DFT results

formula  space group  case  functional  remark  result
niobium nitride (10-10) [P-6m2]/scandium vanadate (110) [I41/amd] stack  -  -  r2SCAN+rVV10 with HSE06 band edges  this method failed a lab check: a barrier's change between two metals on one substrate  Schottky barrier Φn 1.07 eV; Schottky barrier Φp 3.07 eV
InGaSb2 (100) [P-4m2] [zincblende (110)] on top of potassium iodide (100) [Fm-3m]  -  -  r2SCAN+rVV10  -  work of separation per unit area 0.188 J/m2; shortest nearest-neighbor distance across the interface 3.11 Å; interface dipole 0.722 eV
P63/mmc Cd(10-10) on Pnnm In4Se3(010)  -  -  r2SCAN+rVV10 with HSE06 band edges  this method failed a lab check: a barrier's change between two metals on one substrate  Schottky barrier Φn 0.00381 eV; Schottky barrier Φp 0.619 eV
MgAl2Se4 (0001) [R-3m]/NaErS2 (10-11) [R-3m] junction, lattice match 2  -  -  r2SCAN+rVV10 with HSE06 band edges  4f levels left out  valence band lineup (MgAl2Se4 measured from NaErS2) 0.344 eV; conduction band lineup (MgAl2Se4 measured from NaErS2) -0.836 eV
orthorhombic TiMg4N4  No. 63  partner: Ag(111)  r2SCAN+rVV10  -  Wad on Ag(111) (r²SCAN+rVV10) 1.21 J/m2; ratio of work of adhesion to work of cohesion for the interface with Ag(111) (DFT, r2SCAN+rVV10) 0.51; γ_int with Ag(111) (r²SCAN+rVV10) 1.69 J/m2
Cd0.9375Zn0.0625Te/magnesium telluride heterojunction, pseudomorphic on CdTe(001)  -  -  HSE06 + spin-orbit coupling  -  conduction band lineup (MgTe measured from Cd0.9375Zn0.0625Te) 0.980 eV; valence band lineup (Cd0.9375Zn0.0625Te measured from MgTe) 0.686 eV; theoretical energy gap of Cd0.9375Zn0.0625Te 1.27 eV; theoretical energy gap of MgTe 2.93 eV
1L-hafnium disulfide/1L-ZnPS3  -  -  r2SCAN+rVV10 with HSE06 band edges  -  conduction band lineup (HfS2 measured from ZnPS3) -1.54 eV
1L-platinum diselenide/1L-tin monosulfide  -  -  r2SCAN+rVV10 with HSE06 band edges  -  conduction band lineup (PtSe2 measured from SnS) -0.894 eV
1L-cadmium iodide/1L-W0.25Mo0.75Te2  -  -  HSE06 with r2SCAN's spin-orbit shift  -  theoretical energy gap of W0.25Mo0.75Te2 1.33 eV; theoretical energy gap of CdI2 3.12 eV
cuprous oxide (110) [Pn-3m] on top of silver phosphate (110) [P-43n]  -  -  r2SCAN+rVV10  -  work of separation per unit area 1.48 J/m2; shortest nearest-neighbor distance across the interface 1.83 Å; interface dipole -0.215 eV
germanium nitride (10-10) [P31c]/molybdenum diselenide (0001) [P63/mmc] junction  -  -  r2SCAN+rVV10 with HSE06 band edges  -  valence band lineup (Ge3N4 measured from MoSe2) -0.0260 eV; conduction band lineup (Ge3N4 measured from MoSe2) 2.40 eV
Pnma Ca2Si(001) on Pnma Ca2Ge(001)  -  -  r2SCAN+rVV10 with HSE06 band edges  -  valence band lineup (Ca2Si measured from Ca2Ge) -0.110 eV; conduction band lineup (Ca2Si measured from Ca2Ge) -0.128 eV